HSE06 run on 2H-AlN, substitutional Cr impurity at the Al site (Cr(Al)), net magnetization 1 μB (q = +2), 2 μB (q = +1) finished: total mass-weighted distortion ΔQ (+2/+1) = 0.80 amu^½ Å, largest atomic displacement between the +2 and +1 charge states = 0.07 Å
ωB97M-V/C-PCM//B3LYP-D4 run on hydrolytic cleavage of the silicon–oxygen bond of the low-k organosilicate model compound Si(CH3)F2-OSiH3 by H3O⁺ in aqueous acid, 3 added explicit waters, c(etchant) = 1 mol/L, along the associative path (remark: this method missed its lab check; the change with temperature is unreliable; probably too high, as the hydronium must stay beside the bond) finished: log10 of the Eyring rate constant per bond (s⁻¹) at 80 °C and 1 M etchant = -4.9, log10 of the Eyring rate constant per bond (s⁻¹) at 160 °C and 1 M etchant = -3.6
transition-state theory on PBEsol with r2SCAN+rVV10's prefactor run on a single V adatom on W(110) (remark: the same calculation in r2SCAN+rVV10 missed its lab check on barriers; functionals disagree on its spin) finished: jump rate per path along the easiest diffusion direction at 25 °C = 300 s⁻¹, jump rate per path along the easiest diffusion direction at 100 °C = 32000 s⁻¹, jump rate per path along the easiest diffusion direction at 250 °C = 6.5e+06 s⁻¹, jump rate per path along the easiest diffusion direction at 400 °C = 1.2e+08 s⁻¹
HSE06 on r2SCAN+rVV10 geometries run on rock salt-type ZnO:Na,Ga (4.17% Na, 4.17% Ga, relative to all cations), stress-free, Zn44Na2Ga2O48 SQS supercell, one configuration (remark: this method missed its lab check) finished: calculated band gap (counting any defect levels) = 2.74 eV
RPBE-D3(0) on r2SCAN+rVV10 geometries run on one Cl atom on free-standing graphene with a single C vacancy (remark: r2SCAN+rVV10 missed the one such barrier measured; partly strain, at r2SCAN+rVV10's lattice constant) finished: TS energy for passing through the layer relative to the pristine-layer adatom = 2.43 eV
DD-PBE0 on HSE06 geometries run on 3C-SiC [F-43m], Be on Si's site, 3C polytype, charge -1, spin 1/2, about C3v symmetry, nucleus: Si with 4 C at 1.88 to 1.89 Å, 3.47 Å from the atom with the most spin, mean of 3 alike finished: atomic spin population (Voronoi partitioning) = -0.001 electrons
harmonic transition-state theory on rev-vdW-DF2 run on the reaction CF* → C* + F* on Ru(0001) precovered with 3.9 CN per nm², 1.02 nm² cell (remark: this method missed its lab check on clean surfaces' barriers) finished: log10 of the forward rate coefficient in s⁻¹ at 200 °C = 0.5, log10 of the forward rate coefficient in s⁻¹ at 300 °C = 2.7, log10 of the forward rate coefficient in s⁻¹ at 400 °C = 4.2, base-10 logarithm of the per-site reverse rate constant in s⁻¹ at 300 °C and unit coverages = 3.6
r2SCAN+rVV10 run on H diffusion along the coincidence interface of Ru(0001) with two sheets of graphene, 13 surface cells on 16 of graphene, rotated 13.9°, with graphene strained by -1% and -1% (remark: the same calculation in r2SCAN missed its lab check; an idealized interface) finished: activation energy Q for diffusion parallel to [2-1-10], incl. any defect formation = 1.03 eV, activation energy Q for diffusion parallel to [01-10], incl. any defect formation = 1.03 eV, activation energy in the easiest direction minus the bulk value = 0.49 eV, activation energy of the triple product sδD_gb minus that of bulk diffusion (easiest direction) = -0.01 eV
ωB97M-V//r2SCAN+rVV10 run on OH-terminated α-cristobalite SiO2(101), 4.9 single SiOH/nm², reaction O-H* + AlCl3 → O-AlCl2* + HCl (first ligand exchange), 1.63 nm² supercell (remark: r2SCAN+rVV10 missed its lab check on barriers; a lower path may exist) finished: kinetic barrier, largest minimum-to-TS energy rise = 0.67 eV, reverse barrier (largest rise from a minimum to a saddle) = 0.64 eV
r²SCAN run on amorphous In-Zn-O with In:Zn = 1:2, O atom (bonded to 2 In and 2 Zn; 3.20 Å from the defect) at an O vacancy with one H 2.9 Å away (charge -1; as H on metal; the missing O was bonded to 4 Zn; the metals nearest to the vacant site are Zn at 1.5 Å, Zn at 1.6 Å, Zn at 1.8 Å, Zn at 2.3 Å and Zn at 3.2 Å) (remark: not checked against measurements; a learned potential made the glass; it may ionize in a larger cell; metals trap two of the electrons, and in HSE06 such forms are almost never as stable as charge +1; without the cell's charged background, about 0.2 eV higher per unit of positive charge; with the core hole its sign may differ) finished: initial-state ΔBE(O 1s) vs. the O mean in the defect-free film = -0.18 eV, ΔEB(O 1s, initial state) with respect to the same site in the defect-free cell = -0.18 eV
r2SCAN with a full core hole run on a-InGaZnO (In:Ga:Zn = 2:2:1), O atom (of a hydroxyl; neighbours Zn at 2.02 Å (which has 4 O), Ga at 2.03 Å (5 O), In at 2.30 Å (6 O); H at 0.971 Å; 0.97 Å from the defect) at interstitial H (charge +1; as a hydroxyl; nearest metals Ga at 2.4 Å, In at 2.5 Å, Ga at 2.5 Å, Zn at 2.6 Å and Ga at 2.9 Å), convolved with a 1 eV broadening function, energies calibrated on the observed peak of ZnO (remark: not checked against measurements; a learned potential made the glass) finished: O K-edge absorption cross section at the 1st of 4 peaks = 1.66 Mb, cross section at the 2nd of 4 maxima in the O K-edge NEXAFS = 0.71 Mb, photoabsorption cross-section σ at the 3rd of 4 O K-edge peaks = 0.45 Mb, cross section at the 4th of 4 maxima in the O K-edge XANES = 0.45 Mb
rev-vdW-DF2//r2SCAN+rVV10 run on dimerized Si(100)-(2×1) with one terminal Si-Cl bond per dimer atom, etch step ClF(g) → Cl (on the site's neighbour Si and a further Si) + F (on the site's own Si), with the surface's Si-Si parted, and Si-Cl formed (the first reaction of ClF near the Si-Si dimer bond of (*Si)2(*SiCl)SiCl), cell area 1.18 nm² (remark: r2SCAN+rVV10 missed its lab check on barriers; a ligand bridges two atoms, which the equation doesn't show; a state is metallic, and so sensitive to the k-mesh; another bond may react more easily) finished: reverse activation energy = 2.88 eV
HSE06 run on beta-Ga2O3 [C2/m, no. 12], substitutional S impurity at the O site adjacent to a Ga vacancy defect (S(O)–Vac(Ga)), charge 0, spin 1/2, on the Ga site with 4 O at a mean 1.84 Å and the O site with 3 Ga at a mean 1.87 Å, about C1 symmetry, nucleus: Ga with 6 O at 1.92 to 2.13 Å, 3.63 Å from the atom with the most spin (remark: a lower, rearranged state exists) finished: nuclear quadrupole coupling constant (NQCC) of gallium-69 = 18.8 MHz, quadrupolar asymmetry parameter ηQ = 0.88, atomic spin population (Voronoi partitioning) = 0.000 electrons, PAW-sphere s spin population of the atom = -0.001 electrons, p-projected spin magnetization within the atom's PAW sphere = -0.001 electrons, integrated d spin density inside the atomic PAW sphere = 0.001 electrons
HSE06 + transition-state theory with r2SCAN prefactors run on H interstitial in amorphous Sn-Zn-O (Sn:Zn = 1:1), independent structural model 1 with 155 atoms (remark: a learned potential made the glass; the activation energy is too high, to judge by measurements on In-Ga-Zn oxides) finished: base-10 logarithm of the defect diffusivity in cm²/s at 100 °C in the +1 charge state = -20.0, base-10 logarithm of the defect diffusivity in cm²/s at 200 °C in the +1 charge state = -16.0, base-10 logarithm of the defect diffusivity in cm²/s at 300 °C in the +1 charge state = -13.4, base-10 logarithm of the defect diffusivity in cm²/s at 400 °C in the +1 charge state = -11.5
r2SCAN ΔSCF on r2SCAN+rVV10 geometries run on amorphous InGaZnO4 with 6.9 OH per nm², Hf atom (in C6H16HfN2; bonded to 2 N, and to 3 O of the surface) of the adsorbed product of the step O-H* + O-Hf(NEtMe)3* → (O)2Hf(NEtMe)2* + HNEtMe (earlier: Hf(NEtMe)4 binds at O-H and loses NEtMe as HNEtMe), coverage 0.86 per nm² (remark: its lab check passed, but had no case like this; one small patch, and a learned potential made the glass; the surface is metastable, as it has a lower form; its calibration, in a metal, may not carry over; the product may have lower forms; less sure for a transition metal in a compound) finished: Hf 4f7/2 binding energy (referenced to the vacuum level of the adsorbate-free surface, calibrated to one measured line) = 20.68 eV
harmonic transition-state theory on rev-vdW-DF2 run on the reaction Al(CH3CH(CH2)CH3)Cl2* → Al(CH3CH(CH2)CH3)Cl* + Cl* on Al/Cu-terminated η2-CuAl(001) (axes b < c < a) (remark: this method missed its lab check on barriers) finished: log10 of the forward rate coefficient in s⁻¹ at 200 °C = 6.9, log10 of the forward rate coefficient in s⁻¹ at 300 °C = 8.0, log10 of the forward rate coefficient in s⁻¹ at 400 °C = 8.8, base-10 logarithm of the per-site reverse rate constant in s⁻¹ at 300 °C and unit coverages = 9.5, log10 of the reactive uptake coefficient per gas-surface collision at T = 300 °C = 0.0